Simulation summary

compound; symmetry; theory; ΔEf [eV atom⁻¹]
Hg2Zn5S4Se3; R3m, #160; PET-OMAD-S (machine-learned potential); -0.56
ZrVSn; P4/nmm, #129; hybrid DFT (HSE06); -0.40
In4PAsSb2; R3m, #160; hybrid DFT (HSE06); -0.24
CdHgZn2S4; I-4, #82; hybrid DFT (HSE06); -0.74